r2SCAN+rVV10 + harmonic transition-state theory on rescaled rev-vdW-DF2 geometries and vibrations gives outward diffusion of B at the Ru/Si-terminated CsCl-type RuSi(110) surface (boron at 1.4 atoms per nm², moving from its lowest energy minimum at depths of 2.15 to 4.3 Å to its lowest at depths up to 2.15 Å) (remark: not checked against measurements) a log10 of the rate constant in s⁻¹ (200 °C) of -12.6, a log10 of the rate constant in s⁻¹ (300 °C) of -8.1 and a log10 of the rate constant in s⁻¹ (400 °C) of -5.0.

LAK on r2SCAN geometries predicts that an O atom (bonded to 2 In and 1 Ga; to 2 In, 1 Ga and 1 Zn without the defect; 3.67 Å from the defect) at an O vacancy (charge +2; the missing O was bonded to 2 Ga and 1 Zn; nearest metals Ga at 1.9 Å, Zn at 1.9 Å, Ga at 2.0 Å, Zn at 3.2 Å and Zn at 3.3 Å) in a-InGaZnO4 obtained at a quenching rate of 3 K ps⁻¹ (remark: such values missed their lab check; a learned potential made the glass) has a quadrupole coupling C_Q of ¹⁷O of 4.04 MHz.

HSE06-D3//r2SCAN+rVV10 gives F atom adsorbed on the amorphous SiO2 surface at 4.1 OH/nm² (θ = 0.69 nm⁻²) (remark: the same calculation in r2SCAN+rVV10 missed its lab check; one small patch, and a learned potential made the glass; the surface is metastable, as it has a lower form; a bond of the surface opens) an adsorption energy (negative if bound) of -1.82 eV and an adsorption energy (against half a free F2 molecule) of -1.04 eV.

HSE06 on r2SCAN geometries gives an O atom (bonded to 1 In, 1 Ga and 2 Zn at 1.84 to 2.33 Å) in non-crystalline In–Ga–Zn oxide with [In]:[Ga]:[Zn] = 2:1:2 (non-defective cell, melt-quench realization 4) (remark: such values missed their lab check; a learned potential made the glass) a quadrupole coupling C_Q of ¹⁷O of -4.10 MHz.

transition-state theory on optB88-vdW//r2SCAN+rVV10 predicts that the reaction Ru(EtCp)2 → Ru(EtCp)* + EtCp* (Ru(EtCp)2 = bis(ethylcyclopentadienyl)ruthenium) at a full inhibitor layer of 3-hexyne (bound by hexyne → C6H9* + ½ H2; 3.3 per nm²), less one molecule per cell, on clean (110) surface of molybdenum (1.54 nm² surface unit cell, gas-phase pressure of 10 Pa) (remark: not checked against measurements; a spectator ligand has slipped on or left its metal; from a constrained structure, not a true saddle; the inhibitors move aside, over an unknown barrier; the product can fall back, so it assumes a further step that takes 1 s; with estimated vibrations) has a log10 of the net rate per site in s⁻¹, ignoring competing reactions (150 °C) of -19.9, a log10 of the net rate per site in s⁻¹, ignoring competing reactions (250 °C) of -18.8 and a log10 of the net rate per site in s⁻¹, ignoring competing reactions (350 °C) of -18.1.

a collision-limit estimate on ωB97M-V//PBE0-D3(BJ) predicts that the gas-phase reaction HfF4(thf) → HfF4 + THF (thf: tetrahydrofuran) (remark: not checked against measurements) has a log10 of an upper bound on the high-pressure rate constant in s⁻¹ (200 °C) of 6.3, a log10 of an upper bound on the high-pressure rate constant in s⁻¹ (300 °C) of 8.2 and a log10 of an upper bound on the high-pressure rate constant in s⁻¹ (400 °C) of 9.6.

rev-vdW-DF2 gives C2H6 adsorbed on bare Ru(0001) (coverage 0.99 per nm², intact) (remark: the same calculation in r2SCAN+rVV10 missed its lab check) an adsorption energy (negative if bound) of -0.27 eV.

RPBE predicts that a Si dangling bond (backed by two Ge and one O) near the interface of HfO2/SiO2 on Si0.75Ge0.25(001) strained to Si (0.4 Å into the Si0.75Ge0.25 from interface 4, the lower (001) face of Si0.75Ge0.25 against SiO2, total charge 0, reaction: Si-F + H2O → Si-OH + HF) (remark: one path at one site in one model; not checked against measurements) has a forward barrier of 2.40 eV, a reverse barrier of 0.43 eV and a reaction energy (final less initial state) of 1.97 eV.

HSE06 + Boltzmann transport with a constant relaxation time predicts that Cu3Au-type HfRh3 (crystal structure from r2SCAN) (remark: the same calculation in r2SCAN missed its lab check on Hall coefficients for a constant mean free path) has an ordinary weak-field Hall coefficient at 295 K (negative if electron-like) of 2.14 ×10⁻¹⁰ m³/C.

rev-vdW-DF2 predicts that Hf(N(CH3)2)2 adsorbed on Si-terminated HfSi(210) (axes b < c < a) has a net Bader charge on the adsorbate of 0.12 e, a work function change on adsorption (one adsorbate per 1.07 nm²) of -1.29 eV and a highest harmonic wavenumber of the adsorbate of 3001 cm-1.

ωB97M-V/SMD//B3LYP-D4 gives the first intermediate in the aqueous cleavage of the Si-Si bond of SiF2-Si on an edge of a ten-atom cage cut from silicon and capped with H, as on a (100) face (a cluster model of silicon) by water (3 further explicit waters, in pure water, associative path; at this point: adduct) a Si-Si Wiberg bond order (bond to the leaving group) of 0.89, an intrinsic atomic orbital charge on the central Si of 1.22 e, an intrinsic atomic orbital charge on the leaving Si of -0.04 e and a Si-O Wiberg bond order (new bond) of 0.67.

LDA gives MgO in the rock-salt structure with Be occupying 3 of the 16 Mg sites in the cell (minimum-energy configuration among those sampled, fully optimized, Cm symmetry, a ≤ b ≤ c in pseudocubic notation) (remark: not checked against measurements) a lattice constant a of 4.137 Å, a lattice constant b of 4.140 Å, a lattice constant c of 4.140 Å, a volume per formula unit of 17.73 Å³ and a largest deviation of a cell angle from 90° of 0.5 degrees.